Computed values

Formula & Space group & Functional & Remark & Energy of mixing ΔE$_{mix}$ (reference states: Pt$_6$ZnAl and Pd$_6$ZnAl, both in space group P4/mmm) [meV per atom] \\
\hline
Pd5Pt7Zn2Al2 & I-42m & r2SCAN & doubtful: it includes the strain energy of another functional's geometry & -5.240 \\